Calculated properties

formula & space group & theory & result & experiment \\
\hline
orthorhombic ScCrMn & I212121, #24 & r2SCAN meta-GGA & Cr–Mn nearest-neighbor distance 2.54 Å; Sc–Cr nearest-neighbor distance 2.97 Å & - \\
monoclinic CrWO4 & P21/c, #14 & r²SCAN+U & mean Cr spin magnetic moment including the spin polarization it induces 3 μ_B; mean W spin magnetic moment including the spin polarization it induces 1 μ_B & - \\
orthorhombic Y5RhIn2 & Pbam, #55 & r2SCAN meta-GGA & ΔH_f -0.59 eV per atom & - \\
CaSc3Pd4 & P4/mmm & r2SCAN meta-GGA & ⟨q_Bader⟩(Ca) 1.32 e; ⟨q_Bader⟩(Sc) 1.60 e; ⟨q_Bader⟩(Pd) -1.53 e & - \\
tetragonal Y2Pt9Ge & P4/mmm, #123 & r2SCAN meta-GGA & bulk modulus K 198 GPa & - \\
K3EuSi3O8(OH)2 & Pnma & r²SCAN shifted to the HSE06 gap & long-wavelength refractive index 1.53; ε_∞ 2.35; refractive index at 589 nm 1.54; double refraction at long wavelengths 0.032; birefringence Δn at 589 nm 0.036; Abbe value 68 & - \\
orthorhombic Zr3As2P & Immm, #71 & r2SCAN meta-GGA & plasma energy 4.83 eV; Fermi-surface rms average of v_F 6.14 ×10⁵ m/s; λ × ρ_0 13.7 ×10⁻¹⁶ Ω m²; minimum plasma frequency 3.19 eV; maximum plasma frequency 6.21 eV; product of bulk resistivity and mean free path (ρ_0λ) along the optimal axis 8.81 ×10⁻¹⁶ Ω m² & - \\
triclinic Pb2CoTeO6 & P-1, #2 & r²SCAN+U & E_above_hull 27 meV atom⁻¹; mass density 8.95 g cm⁻³; formation energy with SOC -1.237 eV per atom & Pb2CoTeO6 (cubic, Fm-3m): density 8.994 g/cm³ (single crystal, X-ray density from cell) \\
orthorhombic La6Zn5Ge & Cmmm, #65 & r2SCAN meta-GGA & plasma energy 2.64 eV; Fermi-surface rms average of v_F 2.76 ×10⁵ m/s; λ × ρ_0 22.5 ×10⁻¹⁶ Ω m²; minimum plasma frequency 2.36 eV; maximum plasma frequency 2.84 eV; product of bulk resistivity and mean free path (ρ_0λ) along the optimal axis 20.2 ×10⁻¹⁶ Ω m² & - \\
cubic GdIrZn4 & F-43m, #216 & r2SCAN meta-GGA & total magnetic moment per atom 0.00 Bohr magnetons per atom & - \\
Co2NiPtN & P4/mmm & r2SCAN meta-GGA & mean atomic volume 10.9 Å3/atom & - \\
tetragonal UNi2Si2 & I4/mmm, #139 & r2SCAN meta-GGA & shear modulus μ 76.2 GPa; modulus of elasticity in tension 195 GPa; Poisson ratio 0.28; mass density 9.15 g cm⁻³; inverse volume compressibility 147 GPa; universal anisotropy 0.04 & - \\
Ba3AuN & P21/m & r²SCAN+rVV10 & partial DOS of Ba 5d states at E_F per eV and Ba atom 0.51; partial DOS of Au 5d states at E_F per eV and Au atom 0.018; partial DOS of N 2p states at E_F per eV and N atom 0.16 & - \\
monoclinic CaPb2UO6 & P21/c, #14 & r2SCAN meta-GGA & electron effective mass along an axis tilted 21 degrees from [101] 20 m0; m_e*[010] 23 m0 & - \\
orthorhombic La3ScSe4 & Cmmm, #65 & r²SCAN+rVV10 & bulk modulus K 78 GPa & - \\
monoclinic CsRbMoSeS2 & C2/m, #12 & r²SCAN+rVV10 & Rb quadrupolar coupling constant C_Q (absolute value) 7.76 MHz; highest Rb NQR frequency 3.89 MHz; principal EFG component V_zz at the Mo site -6.18 ×10²¹ V/m²; electric field gradient asymmetry η at the molybdenum nucleus 0.58; Mo quadrupolar coupling constant C_Q (absolute value) 3.29 MHz; highest Mo NQR frequency 0.932 MHz & - \\
tetragonal SrAg2O2 & I41/amd, #141 & r²SCAN shifted to the HSE06 gap & long-wavelength refractive index 2.26; ε_∞ 5.12; refractive index at 589 nm 2.39; double refraction at long wavelengths 0.037; birefringence Δn at 589 nm 0.076; energy at which direct absorption first reaches 1 per micrometre 3.23 eV & - \\
hexagonal BaFe2Ga9 & P6/mmm, #191 & r2SCAN meta-GGA & DOS at the Fermi level 0.19 per eV per atom & - \\
monoclinic MgGa2Al6 & C2/m, #12 & r2SCAN meta-GGA & ΔH_f 0.03 eV per atom & - \\
monoclinic SrFeP2O7 & P21/c, #14 & r²SCAN+U & effective mass of holes at 4° to the bc-plane normal 21 m0 & - \\
monoclinic K2MnVCl6 & P21/c, #14 & r²SCAN+U & saturation magnetization 0.38 T & - \\
monoclinic Ag3Sc2SnSe6 & C2/m, #12 & r2SCAN meta-GGA & ΔH_f -0.92 eV per atom & - \\
K2TiSe3 & C2/c & HSE06 hybrid DFT & computed energy band gap 1.76 eV & - \\
monoclinic Hf4NiCuAs2 & Pm, #6 & r2SCAN meta-GGA & DOS at the Fermi level 0.57 per eV per atom & - \\